With rev-vdW-DF2, we obtain for the elementary step Mo(CO)6* + * → Mo(CO)5* + CO* on tetragonal MoSi2(112) with Si termination a Mo-C distance in the transition state (breaking bond) of 3.10 Å, a magnitude of the transition state's imaginary frequency (rigid slab) of 37 cm-1, a net Bader charge on the adsorbate in the transition state of -2.08 e and a zero-point correction to the forward barrier of -0.01 eV. Calculations on the reaction MoH2Cp2* + H* → MoH2(Cp)* + CpH* on Mo(110) precovered with 11.4 H per nm² (1.75 nm² cell) with rev-vdW-DF2 (remark: the barrier may be far too high, as the path may not begin at the reactant's lowest pose; the barrier may be too low, as DFT didn't follow the whole path; DFT didn't follow the whole path) yield a Mo-C distance in the transition state (breaking bond) of 2.49 Å, a C-H distance in the transition state (forming bond) of 1.55 Å, a magnitude of the transition state's imaginary frequency (rigid slab) of 597 cm-1, a net Bader charge on the adsorbate in the transition state of -1.32 e and a zero-point correction to the forward barrier of -0.03 eV.